Calculated properties

Task: estimate the DD-PBE0 on HSE06 geometries result for the B_Si-Ga_Si complex in diamond cubic Si (space group Fd-3m, #227) (charge -1, spin 1/2, about C3v symmetry, nucleus: Si with 3 Si at 2.34 to 2.37 Å and 1 Ga at 2.43 Å, 3.96 Å from the atom with the most spin, mean of 3 alike) (remark: probably depends on the cell's size; the isotropic part lacks core polarization).
Answer: ²⁹Si isotropic hf coupling (Axx + Ayy + Azz)/3 -1.85 MHz and silicon-29 dipolar hyperfine coupling constant (A∥ − A_iso)/2 -2.47 MHz

Task: estimate the DFT-HSE06 result for the Cu_Si defect in alpha-quartz SiO2 (charge 0, spin 3/2, about C2 symmetry, nucleus: Si with 4 O at 1.61 to 1.63 Å, 3.11 Å from the atom with the most spin, mean of 2 alike, the higher in isotropic coupling's size of 2 such) (remark: the isotropic part lacks core polarization).
Answer: ²⁹Si isotropic hf coupling (Axx + Ayy + Azz)/3 3.32 MHz and silicon-29 dipolar hyperfine coupling constant (A∥ − A_iso)/2 -0.93 MHz

Task: estimate the DD-PBE0 on HSE06 geometries result for the V_N-V_Si complex in beta-Si3N4 (charge +1, spin 1, on the N site with 3 Si at a mean 1.73 Å, about C1 symmetry, nucleus: Si with 4 N at 1.70 to 1.75 Å, 1.7 Å from the atom with the most spin) (remark: the isotropic part lacks core polarization).
Answer: ²⁹Si isotropic hf coupling (Axx + Ayy + Azz)/3 13.8 MHz and silicon-29 dipolar hyperfine coupling constant (A∥ − A_iso)/2 -0.94 MHz

Q: What does DFT-HSE06 give for the V_C defect in 3C-SiC (space group F-43m, #216) (3C polytype, charge +1, spin 1/2, about Cs symmetry, nucleus: Si with 3 C at 1.86 to 1.90 Å, 3.04 Å from the atom with the most spin) (remark: the isotropic part lacks core polarization)?
A: The ²⁹Si isotropic hf coupling (Axx + Ayy + Azz)/3 is -105 MHz and the silicon-29 dipolar hyperfine coupling constant (A∥ − A_iso)/2 is -15.4 MHz.

Task: estimate the DD-PBE0 on HSE06 geometries result for the Ge_Hf defect in hafnon (HfSiO4) (charge -1, spin 1/2, about C2v symmetry, nucleus: Si with 4 O at 1.62 to 1.63 Å, 3.5 Å from the atom with the most spin, mean of 2 alike) (remark: this charge is never the stable one; the isotropic part lacks core polarization).
Answer: ²⁹Si isotropic hf coupling (Axx + Ayy + Azz)/3 -19.8 MHz and silicon-29 dipolar hyperfine coupling constant (A∥ − A_iso)/2 -1.96 MHz

Task: estimate the DFT-HSE06 result for the V_Si defect in zinc-blende Si0.5Ge0.5 (an ordered alloy, charge -3, spin 1/2, about C2v symmetry, nucleus: Si with 4 Ge at 2.40 to 2.42 Å, 6.32 Å from the atom with the most spin, mean of 2 alike) (remark: the isotropic part lacks core polarization).
Answer: ²⁹Si isotropic hf coupling (Axx + Ayy + Azz)/3 -11.5 MHz and silicon-29 dipolar hyperfine coupling constant (A∥ − A_iso)/2 -2.19 MHz

Task: estimate the PBEsol on HSE06 geometries result for the P_Si-H_i complex in sinoite (Si2N2O) (charge +1, spin 1/2, about C1 symmetry, nucleus: Si with 1 O at 1.61 Å and 3 N at 1.71 to 1.78 Å, 2.88 Å from the atom with the most spin) (remark: this charge is never the stable one; the isotropic part lacks core polarization).
Answer: ²⁹Si isotropic hf coupling (Axx + Ayy + Azz)/3 -1.24 MHz and silicon-29 dipolar hyperfine coupling constant (A∥ − A_iso)/2 -0.53 MHz